the gas-phase oxidative addition Rh(hfac)(CO)2 + H2O → RhH(hfac)(OH)(CO)2, hfac: hexafluoroacetylacetonate by ωB97X-D3(BJ) => Hirshfeld charge of Rh in the first reactant 0.25 e, r(O-H) for the reacting bond of reactant 2 0.96 Å, Mayer bond index for the O-H bond that reacts in the second reactant 1.00, oxygen partial charge in reactant 2 (Hirshfeld scheme) -0.33 e
amorphous In-Ga-Zn oxide (In:Ga:Zn = 3:2:1), O atom (bonded to 3 In and 1 Ga; 2.57 Å from the defect) at an O vacancy with one H 6.8 Å away (charge +1; as H on metal; the missing O was bonded to 2 In, 1 Ga and 1 Zn; the metals nearest to the vacant site are Zn at 1.9 Å, In at 1.9 Å, Ga at 2.3 Å, In at 2.5 Å and In at 3.4 Å) by LAK on r²SCAN geometries (remark: such values missed their lab check; a learned potential made the glass; includes a lasting rearrangement of the glass) => ¹⁷O QCC (C_Q) -3.47 MHz
C-type Sc2O3, zirconium substituting for scandium, Sc site with 6 O ligands, mean bond length 2.12 Å, net spin moment 1 μB when the charge is 0 and 0 μB when it is -1 by DD-r²SCAN + one-dimensional multiphonon theory with HSE06 coupling (remark: one charge is never the lowest (negative U); such values missed their lab check badly, and real capture can be far faster) => direct multiphonon electron capture cross-section at 300 K, charge state 0 2.8e-15 cm²
clean (111) surface of palladium, Si atom (in C6H14NSi; bonded to N, and to 3 Pd of the surface) of reacted SiH3(NiPr2) (split into C6H14NSi (on Pd) and 3 × H (on Pd)), 0.95 nm⁻² coverage by r²SCAN+rVV10 (remark: other products may be lower) => bond length d(Si-N) 1.69 Å, shortest Si(adsorbate)–Pd(surface) bond length 2.25 Å, longest Si–Pd bond length to the surface 2.26 Å, vertical offset Δz from the highest non-H atom of the pre-adsorption surface 1.6 Å
GaInZnO4 (space group R3m), manganese substituting for gallium, direction-averaged, ordered cell, neutral charge state, unpaired electrons: 4 by r²SCAN + T-matrix and Boltzmann transport (remark: this method missed its lab check; leaves out scattering by the defect's spin or reorientation; the real, disordered material conducts heat much less well) => defect density required to reduce the lattice thermal conductivity by 10% at 300 K 4.6e+20 per cm³
Mo3Si (space group Pm-3n), lanthanum diffusing by the vacancy mechanism, substituting for Mo, as a complex with a vacant Mo site by r²SCAN (remark: this method missed its lab check) => activation energy for diffusion with a frozen-in vacancy concentration 1.83 eV
interstitial Ru atom in porous organosilicate glass (SiCOH) with two methyls per three Si atoms, charge: 0, configurational average over supercells by r²SCAN (remark: the glass is a bond-switching model; an electronic state is unsure; a saddle is unconfirmed) => QTAIM charge of Ru at the transition state of migration 0.21 e, closest-atom distance from Ru in the transition-state configuration for migration 1.74 Å, network deformation energy of the glass in the activated state of the diffusion hop 5.03 eV
two-step iridium thermal ALD on an Ir(211) substrate with an Ir(hfacac)(CO)2–O3 pulse sequence, doses: 10 Pa for 2 s then 100 Pa for 10 s, with 5 s purges, hfac: hexafluoroacetylacetonate by a mean-field microkinetic model on RPBE//rev-vdW-DF2 (worse than guessing on published processes) (remark: this model missed its lab check; every site acts as a step edge in the model; the precursor already loosens a ligand as it lands; the model has no sink for the precursor's carbon, so any that stays limits growth; crowding rests on a rough rule; saturation is unsure, as dense layers rebuild the surface; etching; that may be false, as this functional puts deposition too far uphill; etching may be this functional's error) => net GPC (Ir, 300 °C) -5.3e+06 atoms/nm², net GPC (Ir, 400 °C) -4.9e+06 atoms/nm²
beta-Ga2O3 (space group C2/m), C on O's site next to interstitial Li, charge 0, spin 1/2, on the O site with 4 Ga at a mean 2.01 Å, about C1 symmetry, nucleus: O with 3 Ga at 1.84 to 1.96 Å, 3.03 Å from the atom with the most spin by r²SCAN on HSE06 geometries (remark: this charge is never the stable one) => electric quadrupole interaction constant eQV_zz/h of O-17 6.62 MHz, ∫(ρ↑ − ρ↓) dV over the atom's Voronoi cell 0.029 electrons
zinc blende GaN co-doped with 25% Mg and 25% Ge on the cation sites, fully relaxed Ga24Mg12Ge12N48 supercell, one special quasi-random structure by PBEsol (remark: not checked against measurements) => lattice constant a 4.533 Å
nitrogen dangling bond with three Ga neighbours plus an added F atom, near the interface of an Al2O3 on GaN(0001) stack, 1.3 Å deep in GaN, interface 2, N-face (000-1) GaN/Al2O3 by HISS (remark: one site in one model; the site was built around H, so may be tight; a lower structure may be missing; the passivant doesn't stay bonded at the defect; the defect moves or rebonds away from this site; its depth differs with its charge; not checked against measurements) => binding energy relative to an isolated F atom with the Fermi level at the conduction band minimum of GaN (positive = bound) 4.24 eV
Bi_Ta in a-TaB2, avg. over sites by RPBE on r²SCAN geometries (remark: not checked against measurements; a learned potential made the glass) => E_sub with μ_Bi and μ_Ta set to the bulk elements 5.62 eV
Ag (space group Fm-3m), substrate-free layer, 1.19 nm thick, parallel to the (111) plane, 5 layers of atoms, upper face decorated with ordered chlorine adatoms at an areal density of 6.9 nm⁻² by PBEsol on rescaled r²SCAN geometries => DOS(EF) normalised by the number of atoms in the conductor 0.406 states/(eV atom)
amorphous mixed oxide of indium, gallium and zinc in the atomic proportions 1:2:1, O atom (neighbours Ga at 1.89 Å (which has 4 O), Ga at 1.90 Å (4 O), Ga at 1.96 Å (3 O); 2.48 Å from the defect) at an O vacancy holding one H (charge 0; as H on metal; the missing O was bonded to 1 In, 1 Ga and 1 Zn; nearest metals Ga at 1.8 Å, Zn at 2.2 Å, In at 2.5 Å, Zn at 3.2 Å and Ga at 3.2 Å) by HSE06 on r²SCAN geometries (remark: a learned potential made the glass; this form is never the stable one in HSE06) => s-channel spin population in the atom's projector augmented-wave sphere 0.013 electrons, p-projected spin density integrated over the atomic PAW sphere 0.055 electrons
amorphous HfO2 layer between (001)-oriented TiN electrodes, O atom (bonded to 3 Hf at 1.97 to 2.28 Å; 2.5 Å from the defect's centre; 4.2 Å into the amorphous HfO2 from the electrode's outer plane) at an O vacancy (2.2 Å into the amorphous HfO2 from the electrode's outer plane) in a stack by PBEsol ΔSCF on r²SCAN geometries (remark: atoms' shifts narrowly missed their lab check; one small model of the interface; the stack has a lower, rebuilt form; includes a wider rearrangement of the stack; atoms move off their sites; the shift's zero is unsure by a few tenths of an eV) => O 1s XPS chemical shift from the mean binding energy 3–5.5 Å from the metal electrode in defect-free amorphous HfO2 0.44 eV, O 1s initial-state BE shift relative to the average for atoms between 3 and 5.5 Å from the metal in pristine amorphous HfO2 0.35 eV, O 1s core-level shift due to final-state effects, taking as reference the mean line 3 to 5.5 Å from the metal in the defect-free amorphous HfO2 layer 0.09 eV
a single Ni adatom on Ru(0001) under 1.5% of biaxial tension by r²SCAN+rVV10 => shortest adatom–Ru bond length at the global-minimum site 2.36 Å, adsorption height at the most stable site, measured from the clean surface's topmost atom 1.66 Å, Bader charge in the most favourable adsorption site 0.01 e, adatom local spin magnetic moment, magnitude, by Hirshfeld analysis at the energetically most favorable site 0.57 μ_B, energy of the hcp hollow relative to the fcc hollow -0.207 eV
Si4O5N2 with an amorphous structure, reaction Si-N + HCl → Si-Cl + H-N of one molecule with one Si-N bond, lowest among the bonds of this kind examined by rev-vdW-DF2 on r²SCAN+rVV10 geometries (remark: barely checked against measurements; a learned potential made the glass; probably about 0.2 eV too low, to judge by coupled cluster on molecules; the attacked bond doesn't fully break) => ΔE‡ (relative to the separated gas molecule and glass) -0.34 eV
amorphous In-Ga-Zn oxide (In:Ga:Zn = 5:1:6), Zn atom (bonded to 4 O; 2.53 Å from the defect) at interstitial H (charge -1; as H on metal; nearest metals Zn at 1.7 Å, Zn at 1.9 Å, In at 2.3 Å, Zn at 2.5 Å and Zn at 3.1 Å) by HSE06 on r²SCAN geometries (remark: such values missed their lab check; a learned potential made the glass; usually not the lowest form at this charge; includes a lasting rearrangement of the glass) => QCC C_Q for Zn-67 -17.3 MHz
corundum (Al2O3), complex of gallium substituting for aluminum and zinc substituting for aluminum, charge 0, spin 1/2, about C1 symmetry, nucleus: Al with 6 O at 1.85 to 1.96 Å, 1.92 Å from the atom with the most spin by HSE06 (remark: HSE06, which gave the structure, may spread the hole too far) => aluminum-27 nuclear quadrupole coupling eQV_zz/h 3.70 MHz, η 0.74, ∫(ρ↑ − ρ↓) dV over the atom's Voronoi cell -0.005 electrons, net s-electron spin within the atom's projector augmented-wave sphere -0.002 electrons, p-projected spin magnetization within the atom's PAW sphere -0.003 electrons, d-orbital spin population in the atom's PAW sphere -0.001 electrons
Ta (space group Im-3m), randomly distributed substitutional W on Ta sites, N_defects/N_sites = 25.0/100 by PBEsol => d_min(W–W) 2.71 Å, d_min(W–Ta) 2.73 Å, d_min(Ta–Ta) 2.76 Å
aqueous cleavage of the Si-O bond of Si(OH)-O at a bridgehead of the cage Si(OSiH2O)3SiH (a cluster model of SiO2) by water (helped by H3PO4), 3 extra explicit H2O, [etchant] = 1 M, associative pathway by B3LYP-D4/C-PCM (remark: this method missed its lab check) => ΔG at 25 °C from the lower to the upper of the two points defining the ωB97M-V barrier 83.1 kJ mol⁻¹
Zn at the Cu/rock-salt TaN coincidence interface (Cu(111) ∥ TaN(111), Ta-terminated), most compressed Cu site, solute density 1/0.72 nm⁻², coincidence cell 13:9, twist 13.9°, ε(TaN) = -2.3%, -2.3% by r²SCAN (remark: not checked against measurements; an idealized interface, with no sites tried inside the TaN; the partner has distorted) => dopant or impurity segregation energy, bulk Cu substitutional site as zero (negative if trapped) 0.08 eV
HfSiO4 (space group I41/amd), B on Si's site next to F on O's site, charge -1, spin 1/2, about Cs symmetry, nucleus: F with 2 Hf at 2.06 to 2.18 Å, part of the defect, 2.64 Å from the atom with the most spin by HSE06 (remark: this charge is never the stable one; in a test radical the isotropic part was over 25% off the all-electron value) => a_iso(¹⁹F) -2.28 MHz, ¹⁹F dipolar hyperfine coupling T (A∥ = A_iso + 2T) 1.57 MHz
solid La2(OtBu)2(C5H5)4, molecular crystal, sp. gr. P21/c, Z(primitive) = 2, assumed isotypic with the Er analogue by rev-vdW-DF2 (remark: this method missed its lab check on differences between like compounds; melting and decomposition are ignored; this method overstates metal-organics' vapor pressures, on average over tenfold; a very soft mode may overstate the entropy and pressure; this functional's sublimation energies depend on the pseudopotentials) => log10(p_vap/Pa) at 25 °C -10.9, log10(p_vap/Pa) at 200 °C 0.0, log10(p_vap/Pa) at 250 °C 1.8, log10(p_vap/Pa) at 300 °C 3.2, sublimation temperature at 1 Torr vapor pressure 534 K